* Ti4ZnC3 (P63/mmc): DFT (r2SCAN) interband imaginary permittivity ε″ at 3 eV 16, interband imaginary permittivity ε″ at 5 eV 11
* CuPt2Ge (Cmcm): DFT (r2SCAN) mean atoms-in-molecules (AIM) charge on Pt -0.57 e, mean atoms-in-molecules (AIM) charge on Cu 0.36 e, mean atoms-in-molecules (AIM) charge on Ge 0.79 e
* PtRhScY (P4mm): DFT (r2SCAN) reflectance trough wavelength 410 nm, dip reflectivity R_dip 29 %
* Ga12NiSc4 (Im-3m): DFT (r2SCAN) volume-normalised absorption cross-section of a small spherical particle in water over 400–700 nm 11 μm²/μm³, volume-normalised absorption cross-section of a small spherical particle in water over 700–1350 nm 3.5 μm²/μm³